[PBEsol] NbTiSiGe in Pmm2: calculated energy band gap = 0.00 eV
[MACE-MPA-0 (machine-learned potential)] ordered Sc0.4In0.2Al0.4N in R-3m, No. 166: softest optical mode frequency at q = 0 (negative if unstable) = 97.11 cm^-1